Within r2SCAN, CrUSe$_{3}$ in No. 62 is found to have a Cr rms displacement from equilibrium along a, ⟨u_a²⟩^(1/2), at 298 K of 0.097 Å, a Cr rms displacement from equilibrium along b, ⟨u_b²⟩^(1/2), at 298 K of 0.089 Å, a u$_{rms}$ of Cr along c at 298 K of 0.095 Å, a U rms displacement from equilibrium along a, ⟨u_a²⟩^(1/2), at 298 K of 0.081 Å, a U rms displacement from equilibrium along b, ⟨u_b²⟩^(1/2), at 298 K of 0.109 Å and a u$_{rms}$ of U along c at 298 K of 0.101 Å.

CaTa2O6 in C2/m was studied in r2SCAN, where its Ca rms displacement from equilibrium along a, ⟨u_a²⟩^(1/2), at 298 K equals 0.101 Å, its Ca rms displacement from equilibrium along b, ⟨u_b²⟩^(1/2), at 298 K equals 0.084 Å, its u$_{rms}$ of Ca along c at 298 K equals 0.078 Å, its Ta rms displacement from equilibrium along a, ⟨u_a²⟩^(1/2), at 298 K equals 0.062 Å, its Ta rms displacement from equilibrium along b, ⟨u_b²⟩^(1/2), at 298 K equals 0.055 Å and its u$_{rms}$ of Ta along c at 298 K equals 0.067 Å.

Chevrel-phase Mo$_{3}$Te$_{4}$ was studied in r2SCAN, where its u$_{rms}$ of Mo along c at 298 K equals 0.086 Å, its u$_{rms}$,⊥c(Mo, 298 K) equals 0.094 Å, its u$_{rms}$ of Te along c at 298 K equals 0.101 Å and its u$_{rms}$,⊥c(Te, 298 K) equals 0.109 Å.

Within r2SCAN, Ti$_{2}$Ge$_{3}$Si in No. 51 is found to have a Si rms displacement from equilibrium along a, ⟨u_a²⟩^(1/2), at 298 K of 0.070 Å, a Si rms displacement from equilibrium along b, ⟨u_b²⟩^(1/2), at 298 K of 0.070 Å and a u$_{rms}$ of Si along c at 298 K of 0.075 Å.

Pt$_{2}$Te$_{3}$ in No. 166 was studied in r²SCAN+rVV10, where its u$_{rms}$ of Pt along c at 298 K equals 0.085 Å, its u$_{rms}$,⊥c(Pt, 298 K) equals 0.069 Å, its u$_{rms}$ of Te along c at 298 K equals 0.088 Å and its u$_{rms}$,⊥c(Te, 298 K) equals 0.078 Å.

Gd$_{2}$HfO$_{5}$ in No. 62 was studied in r2SCAN, where its O rms displacement from equilibrium along a, ⟨u_a²⟩^(1/2), at 298 K equals 0.083 Å, its O rms displacement from equilibrium along b, ⟨u_b²⟩^(1/2), at 298 K equals 0.078 Å and its u$_{rms}$ of O along c at 298 K equals 0.085 Å.

KV$_{5}$Se$_{8}$ in No. 8 was studied in r2SCAN, where its K rms displacement from equilibrium along a, ⟨u_a²⟩^(1/2), at 298 K equals 0.225 Å, its K rms displacement from equilibrium along b, ⟨u_b²⟩^(1/2), at 298 K equals 0.139 Å, its u$_{rms}$ of K along c at 298 K equals 0.182 Å, its V rms displacement from equilibrium along a, ⟨u_a²⟩^(1/2), at 298 K equals 0.091 Å, its V rms displacement from equilibrium along b, ⟨u_b²⟩^(1/2), at 298 K equals 0.089 Å and its u$_{rms}$ of V along c at 298 K equals 0.094 Å.

Within r²SCAN+U, Ba$_{3}$MnTi$_{2}$O$_{9}$ in No. 186 is found to have a u$_{rms}$ of Ba along c at 298 K of 0.079 Å, a u$_{rms}$,⊥c(Ba, 298 K) of 0.072 Å, a u$_{rms}$ of Mn along c at 298 K of 0.054 Å, a u$_{rms}$,⊥c(Mn, 298 K) of 0.061 Å, a u$_{rms}$ of Ti along c at 298 K of 0.058 Å and a u$_{rms}$,⊥c(Ti, 298 K) of 0.061 Å.

BiAlBr6 in P-1 was studied in r²SCAN+rVV10, where its Bi rms displacement from equilibrium along a, ⟨u_a²⟩^(1/2), at 298 K equals 0.158 Å, its Bi rms displacement from equilibrium along b, ⟨u_b²⟩^(1/2), at 298 K equals 0.156 Å, its u$_{rms}$ of Bi along c at 298 K equals 0.154 Å, its Al rms displacement from equilibrium along a, ⟨u_a²⟩^(1/2), at 298 K equals 0.168 Å, its Al rms displacement from equilibrium along b, ⟨u_b²⟩^(1/2), at 298 K equals 0.151 Å and its u$_{rms}$ of Al along c at 298 K equals 0.145 Å.

SrNi$_{2}$(AsO$_{4}$)$_{2}$ in No. 148 was studied in r²SCAN+U, where its u$_{rms}$ of O along c at 298 K equals 0.100 Å and its u$_{rms}$,⊥c(O, 298 K) equals 0.091 Å.

Within r²SCAN+U, NiGeSbO6 in P-31c is found to have a u$_{rms}$ of Ni along c at 298 K of 0.075 Å, a u$_{rms}$,⊥c(Ni, 298 K) of 0.072 Å, a u$_{rms}$ of Ge along c at 298 K of 0.071 Å, a u$_{rms}$,⊥c(Ge, 298 K) of 0.060 Å, a u$_{rms}$ of Sb along c at 298 K of 0.070 Å and a u$_{rms}$,⊥c(Sb, 298 K) of 0.056 Å.

NiSi(BO$_{3}$)$_{2}$ in No. 148 was studied in r²SCAN+U, where its u$_{rms}$ of Ni along c at 298 K equals 0.063 Å, its u$_{rms}$,⊥c(Ni, 298 K) equals 0.059 Å, its u$_{rms}$ of Si along c at 298 K equals 0.055 Å, its u$_{rms}$,⊥c(Si, 298 K) equals 0.049 Å, its u$_{rms}$ of B along c at 298 K equals 0.068 Å and its u$_{rms}$,⊥c(B, 298 K) equals 0.055 Å.

Within r2SCAN, Ca$_{2}$LaNbO$_{6}$ in No. 146 is found to have a u$_{rms}$ of O along c at 298 K of 0.099 Å and a u$_{rms}$,⊥c(O, 298 K) of 0.093 Å.

Within r2SCAN, Ca$_{2}$(BO$_{3}$)Cl in No. 14 is found to have an O rms displacement from equilibrium along a, ⟨u_a²⟩^(1/2), at 298 K of 0.101 Å, an O rms displacement from equilibrium along b, ⟨u_b²⟩^(1/2), at 298 K of 0.085 Å, a u$_{rms}$ of O along c at 298 K of 0.093 Å, a Cl rms displacement from equilibrium along a, ⟨u_a²⟩^(1/2), at 298 K of 0.117 Å, a Cl rms displacement from equilibrium along b, ⟨u_b²⟩^(1/2), at 298 K of 0.101 Å and a u$_{rms}$ of Cl along c at 298 K of 0.112 Å.

Sr$_{2}$BiScO$_{6}$ in No. 14 was studied in r2SCAN, where its Sc rms displacement from equilibrium along a, ⟨u_a²⟩^(1/2), at 298 K equals 0.064 Å, its Sc rms displacement from equilibrium along b, ⟨u_b²⟩^(1/2), at 298 K equals 0.063 Å, its u$_{rms}$ of Sc along c at 298 K equals 0.063 Å, its O rms displacement from equilibrium along a, ⟨u_a²⟩^(1/2), at 298 K equals 0.088 Å, its O rms displacement from equilibrium along b, ⟨u_b²⟩^(1/2), at 298 K equals 0.093 Å and its u$_{rms}$ of O along c at 298 K equals 0.090 Å.

Sr5Sn2P6 in Pbam was studied in r²SCAN+rVV10, where its Sr rms displacement from equilibrium along a, ⟨u_a²⟩^(1/2), at 298 K equals 0.099 Å, its Sr rms displacement from equilibrium along b, ⟨u_b²⟩^(1/2), at 298 K equals 0.097 Å, its u$_{rms}$ of Sr along c at 298 K equals 0.103 Å, its Sn rms displacement from equilibrium along a, ⟨u_a²⟩^(1/2), at 298 K equals 0.088 Å, its Sn rms displacement from equilibrium along b, ⟨u_b²⟩^(1/2), at 298 K equals 0.088 Å and its u$_{rms}$ of Sn along c at 298 K equals 0.087 Å.

Within r²SCAN+U, Ba$_{2}$CoF$_{6}$ in No. 2 is found to have a F rms displacement from equilibrium along a, ⟨u_a²⟩^(1/2), at 298 K of 0.124 Å, a F rms displacement from equilibrium along b, ⟨u_b²⟩^(1/2), at 298 K of 0.124 Å and a u$_{rms}$ of F along c at 298 K of 0.128 Å.

Ba4Bi2O in I4mm was studied in r²SCAN+rVV10, where its u$_{rms}$ of Ba along c at 298 K equals 0.123 Å, its u$_{rms}$,⊥c(Ba, 298 K) equals 0.119 Å, its u$_{rms}$ of Bi along c at 298 K equals 0.105 Å, its u$_{rms}$,⊥c(Bi, 298 K) equals 0.114 Å, its u$_{rms}$ of O along c at 298 K equals 0.150 Å and its u$_{rms}$,⊥c(O, 298 K) equals 0.104 Å.

Within r²SCAN+rVV10, Ag$_{3}$NbSe$_{2}$S$_{2}$ in No. 35 is found to have an Ag rms displacement from equilibrium along a, ⟨u_a²⟩^(1/2), at 298 K of 0.182 Å, an Ag rms displacement from equilibrium along b, ⟨u_b²⟩^(1/2), at 298 K of 0.183 Å, a u$_{rms}$ of Ag along c at 298 K of 0.184 Å, a Nb rms displacement from equilibrium along a, ⟨u_a²⟩^(1/2), at 298 K of 0.108 Å, a Nb rms displacement from equilibrium along b, ⟨u_b²⟩^(1/2), at 298 K of 0.107 Å and a u$_{rms}$ of Nb along c at 298 K of 0.109 Å.

Within r2SCAN, MgZr2N in R-3m is found to have a u$_{rms}$ of Mg along c at 298 K of 0.086 Å, a u$_{rms}$,⊥c(Mg, 298 K) of 0.109 Å, a u$_{rms}$ of Zr along c at 298 K of 0.070 Å, a u$_{rms}$,⊥c(Zr, 298 K) of 0.065 Å, a u$_{rms}$ of N along c at 298 K of 0.080 Å and a u$_{rms}$,⊥c(N, 298 K) of 0.071 Å.

Cs$_{2}$CaF$_{4}$ in No. 139 was studied in r2SCAN, where its u$_{rms}$ of Cs along c at 298 K equals 0.126 Å, its u$_{rms}$,⊥c(Cs, 298 K) equals 0.141 Å, its u$_{rms}$ of Ca along c at 298 K equals 0.111 Å, its u$_{rms}$,⊥c(Ca, 298 K) equals 0.091 Å, its u$_{rms}$ of F along c at 298 K equals 0.147 Å and its u$_{rms}$,⊥c(F, 298 K) equals 0.155 Å.

Within r2SCAN, ZnRu2O6 in P321 is found to have a u$_{rms}$ of Zn along c at 298 K of 0.084 Å, a u$_{rms}$,⊥c(Zn, 298 K) of 0.064 Å, a u$_{rms}$ of Ru along c at 298 K of 0.050 Å, a u$_{rms}$,⊥c(Ru, 298 K) of 0.050 Å, a u$_{rms}$ of O along c at 298 K of 0.070 Å and a u$_{rms}$,⊥c(O, 298 K) of 0.068 Å.

GaMgO₄V in No. 91 was studied in r²SCAN+U, where its u$_{rms}$ of O along c at 298 K equals 0.067 Å and its u$_{rms}$,⊥c(O, 298 K) equals 0.066 Å.

Ca$_{2}$H$_{3}$Br in No. 164 was studied in r2SCAN, where its u$_{rms}$ of Ca along c at 298 K equals 0.098 Å, its u$_{rms}$,⊥c(Ca, 298 K) equals 0.106 Å, its u$_{rms}$ of H along c at 298 K equals 0.179 Å, its u$_{rms}$,⊥c(H, 298 K) equals 0.168 Å, its u$_{rms}$ of Br along c at 298 K equals 0.101 Å and its u$_{rms}$,⊥c(Br, 298 K) equals 0.113 Å.